Within r2SCAN, monoclinic HfLiNaO3 (C2/c) is found to have a shear modulus of 71 GPa and a modulus of elasticity of 175 GPa.

Within the Boltzmann equation for a metal (r²SCAN, scaled by Ziman's formula, with PBEsol's spin-orbit correction), NiIr2 (Immm) is found to have a r2SCAN Ziman electron-phonon resistivity at 77 K, SOC-corrected where applicable of 1.95 μΩ cm.

Within r2SCAN, a (11-20)-oriented rhombohedral Co4Fe3Si surface (R-3m) is found to have a γ_surf of 2.52 J/m².

tetragonal CdBeSi2P4 (I-4) was studied in strained cells' stresses (r²SCAN), where its longitudinal modulus used as AMSET input equals 165 GPa.